DFT results

| compound | space group | system | method | remark | result |
|---|---|---|---|---|---|
| GaAs | - | vacancy on the arsenic sublattice complexed with nitrogen replacing arsenic (V<sub>As</sub>–N<sub>As</sub>), most stable configuration of each charge state | DFT-r2SCAN | - | min eig(P<sub>ij</sub>), elastic dipole tensor, q = +1, E<sub>F</sub> − E<sub>VBM</sub> = 0 (positive for expansion) -24.0 eV; intermediate principal value of the force dipole tensor (elastic dipole, positive for dilation of the crystal) in the +1 charge state, E<sub>F</sub> at the valence band top -14.6 eV; P<sub>1</sub> in the +1 charge state for E<sub>F</sub> = E<sub>v</sub> (elastic dipole principal values ordered P<sub>1</sub> ≥ P<sub>2</sub> ≥ P<sub>3</sub>, positive for dilatation of the crystal) -9.3 eV |
| wurtzite GaN | P63mc | Y on Ga's site next to a vacancy of Ga, in the lowest form on its migration path | DFT-r2SCAN | a rival form or path lies close; not checked against measurements | min eig(P<sub>ij</sub>), elastic dipole tensor, q = -3, E<sub>F</sub> − E<sub>VBM</sub> = 0 (positive for expansion) 0.5 eV; intermediate principal value of the force dipole tensor (elastic dipole, positive for dilation of the crystal) in the -3 charge state, E<sub>F</sub> at the valence band top 19.6 eV; P<sub>1</sub> in the -3 charge state for E<sub>F</sub> = E<sub>v</sub> (elastic dipole principal values ordered P<sub>1</sub> ≥ P<sub>2</sub> ≥ P<sub>3</sub>, positive for dilatation of the crystal) 23.3 eV |
| α-Al<sub>2</sub>O<sub>3</sub> | R-3c | vacancy on the aluminum sublattice complexed with nitrogen replacing oxygen (V<sub>Al</sub>–N<sub>O</sub>), most stable configuration of each charge state | DFT-HSE06 | the supercell may bias an open shell's anisotropy; not checked against measurements | min eig(P<sub>ij</sub>), elastic dipole tensor, q = -1, E<sub>F</sub> − E<sub>VBM</sub> = 0 (positive for expansion) -3.2 eV; intermediate principal value of the force dipole tensor (elastic dipole, positive for dilation of the crystal) in the -1 charge state, E<sub>F</sub> at the valence band top 7.4 eV; P<sub>1</sub> in the -1 charge state for E<sub>F</sub> = E<sub>v</sub> (elastic dipole principal values ordered P<sub>1</sub> ≥ P<sub>2</sub> ≥ P<sub>3</sub>, positive for dilatation of the crystal) 16.1 eV |
| MgO | - | vacancy on the magnesium sublattice complexed with tin replacing magnesium (V<sub>Mg</sub>–Sn<sub>Mg</sub>), in the most stable geometry along its diffusion pathway | DFT-r2SCAN | not checked against measurements | lowest principal value of the force dipole tensor at defect charge q = 0 (positive when it dilates the crystal) 5.6 eV; intermediate eigenvalue of the elastic dipole tensor in charge state 0 (positive for lattice expansion) 6.2 eV; highest principal component of the elastic dipole tensor, P<sub>max</sub> (charge state 0, positive for expansion of the host) 7.8 eV |
| theta-CuAl<sub>2</sub> | - | antisite aluminum on the copper sublattice (Al<sub>Cu</sub>) | DFT-PBEsol | not checked against measurements | P<sub>min</sub>, lowest principal value of the elastic dipole tensor P<sub>ij</sub> (P > 0 for expansion) 5.0 eV; intermediate eigenvalue of the elastic dipole tensor (positive for lattice expansion) 5.0 eV; largest principal value of the elastic dipole tensor (positive for lattice expansion) 5.9 eV |
| α-quartz SiO2 | P3221 | Ir on Si's site, in its lowest form at each charge | DD-r2SCAN | the supercell may bias an open shell's anisotropy; not checked against measurements | min eig(P<sub>ij</sub>), elastic dipole tensor, q = -1, E<sub>F</sub> − E<sub>VBM</sub> = 0 (positive for expansion) -5.4 eV; intermediate principal value of the force dipole tensor (elastic dipole, positive for dilation of the crystal) in the -1 charge state, E<sub>F</sub> at the valence band top 5.6 eV; P<sub>1</sub> in the -1 charge state for E<sub>F</sub> = E<sub>v</sub> (elastic dipole principal values ordered P<sub>1</sub> ≥ P<sub>2</sub> ≥ P<sub>3</sub>, positive for dilatation of the crystal) 9.8 eV |
| W | - | titanium–vacancy pair (V<sub>W</sub>–Ti<sub>W</sub>), in the most stable geometry along its diffusion pathway | DFT-PBEsol | a rival form or path lies close; this method missed its lab check | P<sub>min</sub>, lowest principal value of the elastic dipole tensor P<sub>ij</sub> (P > 0 for expansion) -12.4 eV; intermediate eigenvalue of the elastic dipole tensor (positive for lattice expansion) -12.2 eV; largest principal value of the elastic dipole tensor (positive for lattice expansion) -12.0 eV |
| m-HfO<sub>2</sub> | - | oxygen self-interstitial complexed with silicon replacing hafnium (O<sub>i</sub>–Si<sub>Hf</sub>), most stable configuration of each charge state | DFT-r2SCAN | not checked against measurements | min eig(P<sub>ij</sub>), elastic dipole tensor, q = -2, E<sub>F</sub> − E<sub>VBM</sub> = 0 (positive for expansion) -14.0 eV; intermediate principal value of the force dipole tensor (elastic dipole, positive for dilation of the crystal) in the -2 charge state, E<sub>F</sub> at the valence band top -3.1 eV; P<sub>1</sub> in the -2 charge state for E<sub>F</sub> = E<sub>v</sub> (elastic dipole principal values ordered P<sub>1</sub> ≥ P<sub>2</sub> ≥ P<sub>3</sub>, positive for dilatation of the crystal) 11.2 eV |
| 4H-SiC | - | gold replacing silicon (Au<sub>Si</sub>), most stable configuration of each charge state | DFT-HSE06 | not checked against measurements | lowest principal value of the force dipole tensor at defect charge q = 0 (positive when it dilates the crystal) 12.5 eV; intermediate eigenvalue of the elastic dipole tensor in charge state 0 (positive for lattice expansion) 12.5 eV; highest principal component of the elastic dipole tensor, P<sub>max</sub> (charge state 0, positive for expansion of the host) 13.1 eV |
| zinc-blende SiGe | F-43m | B on Ge's site next to interstitial H, an ordered alloy, in its lowest form at each charge | DFT-r2SCAN | the pair may not be bound; not checked against measurements | min eig(P<sub>ij</sub>), elastic dipole tensor, q = -2, E<sub>F</sub> − E<sub>VBM</sub> = 0 (positive for expansion) -11.0 eV; intermediate principal value of the force dipole tensor (elastic dipole, positive for dilation of the crystal) in the -2 charge state, E<sub>F</sub> at the valence band top -9.9 eV; P<sub>1</sub> in the -2 charge state for E<sub>F</sub> = E<sub>v</sub> (elastic dipole principal values ordered P<sub>1</sub> ≥ P<sub>2</sub> ≥ P<sub>3</sub>, positive for dilatation of the crystal) -9.8 eV |
| AlN | - | lithium replacing aluminum (Li<sub>Al</sub>), most stable configuration of each charge state | DFT-r2SCAN | not checked against measurements | min eig(P<sub>ij</sub>), elastic dipole tensor, q = -2, E<sub>F</sub> − E<sub>VBM</sub> = 0 (positive for expansion) -8.5 eV; intermediate principal value of the force dipole tensor (elastic dipole, positive for dilation of the crystal) in the -2 charge state, E<sub>F</sub> at the valence band top 13.0 eV; P<sub>1</sub> in the -2 charge state for E<sub>F</sub> = E<sub>v</sub> (elastic dipole principal values ordered P<sub>1</sub> ≥ P<sub>2</sub> ≥ P<sub>3</sub>, positive for dilatation of the crystal) 13.0 eV |
| Si | - | substitutional tin atom complexed with a substitutional nitrogen atom (Sn<sub>Si</sub>–N<sub>Si</sub>), most stable configuration of each charge state | DFT-HSE06 | - | min eig(P<sub>ij</sub>), elastic dipole tensor, q = -1, E<sub>F</sub> − E<sub>VBM</sub> = 0 (positive for expansion) -14.4 eV; intermediate principal value of the force dipole tensor (elastic dipole, positive for dilation of the crystal) in the -1 charge state, E<sub>F</sub> at the valence band top -14.4 eV; P<sub>1</sub> in the -1 charge state for E<sub>F</sub> = E<sub>v</sub> (elastic dipole principal values ordered P<sub>1</sub> ≥ P<sub>2</sub> ≥ P<sub>3</sub>, positive for dilatation of the crystal) 3.9 eV |
| beta-Si<sub>3</sub>N<sub>4</sub> | - | antisite silicon on the nitrogen sublattice (Si<sub>N</sub>), most stable configuration of each charge state | DFT-r2SCAN | not checked against measurements | min eig(P<sub>ij</sub>), elastic dipole tensor, q = -1, E<sub>F</sub> − E<sub>VBM</sub> = 0 (positive for expansion) 3.7 eV; intermediate principal value of the force dipole tensor (elastic dipole, positive for dilation of the crystal) in the -1 charge state, E<sub>F</sub> at the valence band top 23.1 eV; P<sub>1</sub> in the -1 charge state for E<sub>F</sub> = E<sub>v</sub> (elastic dipole principal values ordered P<sub>1</sub> ≥ P<sub>2</sub> ≥ P<sub>3</sub>, positive for dilatation of the crystal) 31.5 eV |
| ZnO | - | fluorine at an interstitial site (F<sub>i</sub>), in the most stable geometry along its diffusion pathway | DFT-PBEsol | a rival form or path lies close; not checked against measurements | min eig(P<sub>ij</sub>), elastic dipole tensor, q = -1, E<sub>F</sub> − E<sub>VBM</sub> = 0 (positive for expansion) 5.1 eV; intermediate principal value of the force dipole tensor (elastic dipole, positive for dilation of the crystal) in the -1 charge state, E<sub>F</sub> at the valence band top 5.2 eV; P<sub>1</sub> in the -1 charge state for E<sub>F</sub> = E<sub>v</sub> (elastic dipole principal values ordered P<sub>1</sub> ≥ P<sub>2</sub> ≥ P<sub>3</sub>, positive for dilatation of the crystal) 5.2 eV |
| m-ZrO<sub>2</sub> | - | oxygen self-interstitial complexed with an oxygen self-interstitial (O<sub>i</sub>–O<sub>i</sub>), most stable configuration of each charge state | DFT-HSE06 | the supercell may bias an open shell's anisotropy; not checked against measurements | min eig(P<sub>ij</sub>), elastic dipole tensor, q = +1, E<sub>F</sub> − E<sub>VBM</sub> = 0 (positive for expansion) 6.0 eV; intermediate principal value of the force dipole tensor (elastic dipole, positive for dilation of the crystal) in the +1 charge state, E<sub>F</sub> at the valence band top 13.6 eV; P<sub>1</sub> in the +1 charge state for E<sub>F</sub> = E<sub>v</sub> (elastic dipole principal values ordered P<sub>1</sub> ≥ P<sub>2</sub> ≥ P<sub>3</sub>, positive for dilatation of the crystal) 15.6 eV |
| rutile GeO<sub>2</sub> | P4<sub>2</sub>/mnm | aluminum replacing germanium (Al<sub>Ge</sub>), most stable configuration of each charge state | HSEsol | the supercell may bias an open shell's anisotropy; not checked against measurements | lowest principal value of the force dipole tensor at defect charge q = 0 (positive when it dilates the crystal) -0.6 eV; intermediate eigenvalue of the elastic dipole tensor in charge state 0 (positive for lattice expansion) 0.2 eV; highest principal component of the elastic dipole tensor, P<sub>max</sub> (charge state 0, positive for expansion of the host) 2.7 eV |